zinc-blende Si₀.₅Ge₀.₅, Ta replacing Si, an ordered alloy, charge +1, atom: Si with 4 Ge at 2.42 to 3.11 Å and 1 Ta at 2.48 Å, 2.5 Å from the defect / r2SCAN (remark: leaves out electrons in basins with no nucleus) / net Bader charge on Si in the ground state -0.02 e / change in Si Bader charge relative to the perfect crystal -0.37 e
pristine Cu(111), tetrakis(dimethylamido)hafnium adsorbed on a full inhibitor layer of trichloro(propyl)silane (bound by Si(nPr)Cl3 → SiC3H7Cl2* + Cl*; 2.0 per nm²), less one molecule per cell,, simulation cell cross-section 1.48 nm² / r²SCAN+rVV10 / d_min(H_molecule–Cu_surface) 2.03 Å / vertical distance of the precursor's Hf above the undisturbed layer's highest heavy atom 0.6 Å / Bader charge of the adsorbate 0.17 e